- Al0.6875In0.3125N–GaN heterointerface, coherently strained to (10−10)-oriented GaN: HSE06 + SOC (remark: the electron barrier from the first layer into the second missed its lab check) calculated energy gap of Al0.6875In0.3125N 3.229 eV
- In0.375Ga0.625P0.3125Sb0.6875–Cd0.5Mg0.5Se0.6875Te0.3125 heterointerface, coherently strained to (110)-oriented InAs: HSE06 + SOC (remark: the hole barrier from the first layer into the second missed its lab check) calculated energy gap of In0.375Ga0.625P0.3125Sb0.6875 0.522 eV
- In0.375Ga0.625P0.375Sb0.625–Cd0.25Zn0.75Se heterointerface, coherently strained to (110)-oriented InP: HSE06 + SOC calculated energy gap of In0.375Ga0.625P0.375Sb0.625 0.734 eV